DFT results

Ba6BiSb2As (space group P21/c) / r2SCAN+rVV10 / 5p orbital population per Ba atom (occupied states): 6.0 / DOS-weighted average of E − E_VBM over occupied Ba 5p states: -13.32 eV / 6s orbital population per Bi atom (occupied states): 1.8 / DOS-weighted average of E − E_VBM over occupied Bi 6s states: -9.13 eV / 6p orbital population per Bi atom (occupied states): 5.0 / DOS-weighted average of E − E_VBM over occupied Bi 6p states: -0.57 eV
Li₃Cr₂O₅ (space group No. 2) / r2SCAN+U shifted to the HSE06 gap / calculated absorption onset energy minus bandgap: 0.02 eV / direct optical absorption onset E_onset at 10 μm⁻¹: 2.01 eV / ideal solar cell efficiency η (thickness L = 0.5 μm, direct absorption): 21.5 %
Ba₂GaTe (space group No. 63) / r2SCAN+rVV10 / magnetic moment: 0.00 μB/atom
LaTaON₂ (space group No. 14) / DFT-r2SCAN / ΔH_f: -2.25 eV atom⁻¹
CsGdTeS (space group P-6m2) / r2SCAN+rVV10 / volume: 33.9 A^3/atom
Sr2Pd4Ge3Si (space group P-4m2) / DFT-r2SCAN / reflectance at 450 nm: 51 % / reflectance at 550 nm: 67 % / reflectance at 633 nm: 71 % / reflectance at 650 nm: 72 %
BaIn2As2 (space group P2/m) / r2SCAN+rVV10 shifted to the HSE06 gap / refractive index at 589 nm in a direction 29° from the a axis: 4.15 / refractive index n_b at 589 nm: 4.25 / n (λ = 589 nm, E at 23° to c): 4.43
Ga₂GeTe₄ (space group No. 82) / r2SCAN with spin–orbit coupling / SOC-induced valence-band spin splitting: 88 meV / spin-orbit-induced spin splitting in the conduction band: 0.00 meV